| crystal | symmetry | case | functional | result | lab value |
|---|---|---|---|---|---|
| RbPO3 (rubidium metaphosphate) | #36 | - | HSE | computed least direct gap 6.57 eV; density 2.98 g/cm³; energy above competing phases 10 meV/atom | - |
| PbGd2TiO6 | Cmc21 | - | r²SCAN | volume 15.5 Å³ per atom | - |
| Fe4ErP2 | #136 | - | r²SCAN | bulk modulus 147 GPa | - |
| vacancy-ordered double perovskite rubidium hafnium chloride | - | - | r²SCAN | bulk modulus 14 GPa | - |
| Ba2MnSiO6 | C2/c | - | r²SCAN+U | volume 14.4 Å³ per atom | - |
| CrVO5P | #15 | - | r²SCAN | largest atomic moment 2.31 μB; magnetisation 0.00 T; lead of parallel spins over the best other order -218 meV per magnetic atom | - |
| Bi2MnFeO6 | Cm | - | r²SCAN+U+rVV10 | formation energy -1.58 eV per atom | - |
| AgCrF5 | C2/c | - | HSE | band gap by HSE06 1.99 eV | - |
| CsSbO2 | #15 | - | HSE | computed least direct gap 3.44 eV | - |
| Ni3Ge | #139 | - | r²SCAN | formation energy -0.20 eV per atom | Ni3Ge (Pm-3m): formation enthalpy = -117 kJ/mol |
| ThY2CaTe6 | #43 | - | HSE | computed band gap 1.48 eV | - |
| YFeO3 (yttrium orthoferrite) | #161 | - | r²SCAN | density 5.51 g/cm³; energy above competing phases 47 meV/atom; cohesive energy 6.23 eV/atom | YFeO3 (perovskite, Pnma): density = 5.667 g/cm³ (from unit-cell volume) |
| CuYBaTe3 | #63 | - | HSE | net magnetic moment 0.00 μB per atom | - |
| BiSn2Se2Br3 | Cmc21 | - | r²SCAN+rVV10 | volume 31.4 Å³ per atom | - |
| RbCsO | #12 | - | r²SCAN+rVV10 | volume 29.8 Å³ per atom | - |
| Fe4HfMg | #216 | - | r²SCAN | computed band gap 0.00 eV | - |
| Sn3MnLi2O8 | #14 | - | r²SCAN+U | density 5.30 g/cm³; energy above competing phases 68 meV/atom | - |
| lanthanum ferrite perovskite | #62 | transition: Néel | r²SCAN+U fit to orders | mean-field Néel temperature by the fit to orders 887 K; Curie-Weiss temperature by the fit to orders -1019 K; magnon bandwidth by the fit to orders 91 meV; magnon speed by the fit to orders 31.1 km/s | Curie-Weiss temperature = -2000 K (very approximate, Curie-Weiss law poorly obeyed) |
| AlCuCrSi | #129 | - | r²SCAN | bulk modulus 161 GPa | - |
| δ1-molybdenum mononitride | - | - | derived from the RPA on formation and cohesion (on PBEsol's orbitals) | formation energy per N atom by the RPA -0.56 eV | - |
| Ba3InS4Cl | I4/mcm | - | GGA-PBE | formation energy -1.81 eV per atom | - |
| Gd2Ca7O10 | #166 | - | r²SCAN | formation energy -3.30 eV per atom | - |
| ScCoSn | I41md | no spin | r²SCAN | formation energy -0.22 eV per atom | - |
| BiSrK | #216 | - | GGA-PBE | density 4.07 g/cm³; energy above competing phases 33 meV/atom; cohesive energy 2.31 eV/atom | - |